| crystal | space group | system | theory | result |
|---|---|---|---|---|
| Al3As3In2P2 | Imm2 | (1 0 0) facet, 6.1 Å film | HSE06 | calculated E_g (direct) 1.267 eV |
| Br3CsIn | P-1 | - | HSE06 | calculated E_g (direct) 3.723 eV |
| Pb3Se2Sn2Te3 | C2/m | (1 0 0) facet, 12.8 Å film | r2SCAN | calculated E_g (direct) 0.582 eV |
| O3SnTa | C2 | (1 0 0) facet, 7.7 Å film | HSE06 | calculated E_g (direct) 1.131 eV |
| BaP2Zr | R-3m | (11-20) facet, 3.9 Å film | HSE12s | calculated E_g (direct) 1.699 eV |
| Br6Ca2Pb | C2/m | 2D sheet, 1 layer | HSE06+D3 | calculated E_g (direct) 4.637 eV |
| Be2SSe4Zn3 | Cm | (0 1 0) facet, 3.8 Å film | HSE06 | calculated E_g (direct) 4.021 eV |
| Cs2HgSnTe4 | I-42m | - | HSE06 | calculated E_g (direct) 1.978 eV; hole effective mass (harmonic mean over directions) 0.593 m_0 |
| Cl2MoO2 | Pmc2_1 | 2D sheet, 1 layer | mTASK | calculated E_g (direct) 3.152 eV |
| CaMgS2 | Cmcm | - | HSE06 | calculated E_g (direct) 4.068 eV |
| Cs2CaI4 | I4/mmm | (100) surface, 12.1 Å film | r2SCAN | calculated E_g (direct) 4.510 eV |
| Cu2GeMgSe4 | I-42m | (1 0 0) facet, 8.6 Å film | HSE06 | calculated E_g (direct) 1.771 eV |
| half-Heusler GePdZr | - | (1 1 0) facet, 10.8 Å film | HISS | calculated E_g (direct) 0.478 eV |
| defect wurtzite HC2N3 | - | (1 1 0) facet, 11.6 Å film | HSE06 | calculated E_g (direct) 4.795 eV |
| As4BGa2In | Cm | (0 1 0) facet, 7.8 Å film | HSE06 | calculated E_g (direct) 1.723 eV |
| HgZnSe2 | Cm | (010) surface, 4.1 Å film | r2SCAN | calculated E_g (direct) 1.917 eV |